First-principles data

Crystal  Symmetry  Method  Result
monoclinic RuMnLiO6  No. 5  r2SCAN  heat of formation -1.34 eV atom⁻¹
Fe7O8  P-1  r²SCAN+U  average Fe Bader charge 1.57 e; average O Bader charge -1.37 e
BaLuFe4O7  P21  r²SCAN+U  C11 158 GPa; C12 110 GPa; C13 77.8 GPa; C22 183 GPa; C23 104 GPa; C33 172 GPa
monoclinic Fe2Y2B2C  No. 12  r2SCAN  plasma frequency ω_p 2.59 eV; RMS Fermi velocity 3.29 ×10⁵ m/s; ρλ 25.2 ×10⁻¹⁶ Ω m²; min. plasma freq. 1.23 eV; maximum plasma energy ħω_p 3.92 eV; product of resistivity and electron mean free path along the most favourable axis 11.7 ×10⁻¹⁶ Ω m²
Sc2Au4ZnIn  R-3m  r2SCAN  Au–Zn nearest-neighbor distance 2.74 angstrom; Sc–Au nearest-neighbor distance 2.79 angstrom; Au–In nearest-neighbor distance 2.92 angstrom
tetragonal Ba2OSe  No. 122  HSE06  calculated smallest direct gap 3.49 eV; calculated band gap in the presence of spin-orbit coupling 3.30 eV
Mg2Nb2O7  C2/m  r2SCAN  elastic shear modulus 27.8 GPa; tensile modulus 76.9 GPa; Poisson's ratio 0.38; volumetric mass density 3.88 g cm⁻³; inverse volume compressibility 104 GPa; universal anisotropy index (5G_V/G_R + K_V/K_R − 6) 1.6
Nb-1212 (NbCu2GdSr2O8)  No. 140  r²SCAN+U  5d orbital population per Gd atom (occupied states) 1.2; Gd 5d-band center vs. VBM (occupied states) -3.25 eV; 4f orbital population per Gd atom (occupied states) 7.1; Gd 4f-band center vs. VBM (occupied states) -2.92 eV; 3d orbital population per Cu atom (occupied states) 9.2; Cu 3d-band center vs. VBM (occupied states) -3.63 eV
triclinic C15H14BrCuN3O2  No. 2  r²SCAN+rVV10  electron DOS mass m_de 10 m₀; effective DOS N_c (T = 300 K) 8.4e+20 cm^-3; CB1–CB2 separation within the CBM spin channel 0.03 eV; E_CBM(opposite spin) − E_CBM 1.27 eV; hole mass 9.9 m₀; density-of-states mass m_d* for holes 6.5 m₀
orthorhombic Ir2RuW  No. 40  r2SCAN  average volume of tungsten atoms by Bader partitioning 12.3 Å³; average volume of ruthenium atoms by Bader partitioning 13.6 Å³; average volume of iridium atoms by Bader partitioning 15.6 Å³
tetragonal CuNbGe  No. 139  r2SCAN  CIELAB lightness 76; CIELAB a* 0.00; yellowness (b*) 4; CIE 1976 a,b chroma 4
triclinic C12H6F2N2O2  No. 2  r²SCAN+rVV10  average electron effective mass 3.20 m₀